DFT results

With r²SCAN+rVV10, we obtain for InAu2Ca [Fm-3m, No. 225] a B_0 of 79 GPa.
With DFT-r2SCAN, we obtain for CuIn3P2Te2 [P-4m2] a ΔE_f of -0.36 eV/atom.
Calculations on PbIn6Ni3 [Pmmn, No. 59] with DFT-r2SCAN yield a B_0 of 75 GPa.
With DFT-HSE06, we obtain for CoO2 [I4/m, No. 87] a calculated bandgap of 1.79 eV.
Calculations on Sc5GaS4 [I4/m] with DFT-r2SCAN yield a theoretical density of 3.82 g/cm^3, an energy relative to competing phases of 17 meV per atom, a cohesive energy per atom of 5.31 eV/atom and a DOS(E_F) of 0.34 per eV per atom.
Calculations on ZnCa7Ge16O40 [Cm, No. 8] with r²SCANh yield a ΔE_f of -2.22 eV/atom.
Calculations on Al3AgEr2 [R-3m, No. 166] with DFT-r2SCAN (remark: 4f moments left out) yield a net magnetization of 0.00 μ_B/atom.
With the study of a defect (r²SCAN, against HSE06's band edges), we obtain for La on Ti's site in Y2Ti3O9 [Pnma] a ΔE_f of the defect at midgap under optimal growth conditions for its formation of 3.79 eV.
Calculations on NiHg2Cs2Br8 [C2/m, No. 12] with r²SCAN+rVV10 yield a modulus of rigidity of 7 GPa and an elastic modulus (E) of 17 GPa.
Calculations on a (110)-oriented surface of Nb2ZrN [P4/nmm, No. 129] with DFT-r2SCAN yield a surface energy γ of 2.00 J m⁻².
With DFT-HSE06, we obtain for AgZnInS3 [Cm] a calculated bandgap of 1.53 eV.
Calculations on the (110) surface of Mg4Hg3Ga [P4/mmm] with the study of adsorption in HSE06 (starting from r²SCAN's structures) yield a chlorine adsorption energy calculated with the HSE06 hybrid functional of -1.526 eV.
Calculations on Ba5Sb2O2 [C2/m, No. 12] with DFT-r2SCAN yield a volume per atom of 34.3 Å3/atom.
Calculations on a neutral oxygen monovacancy in SrGeTeO6 [P312, No. 149] (O-rich) with DFT-HSE06 yield a formation enthalpy of 2.94 eV.
Calculations on TiAl3-type Ni3Ta with derived from r²SCAN, and from the RPA on the lowest face (on RPBE's orbitals, with r²SCAN's relaxation) yield a shear modulus times atomic spacing, normalized by the random-phase approximation (RPA) surface energy of 8.7.
With DFT-r2SCAN, we obtain for Ca3InO [Pm-3m] a theoretical density of 3.63 g/cm^3, an energy relative to competing phases of -2 meV per atom, a cohesive energy per atom of 3.87 eV/atom and a DOS(E_F) of 0.62 per eV per atom.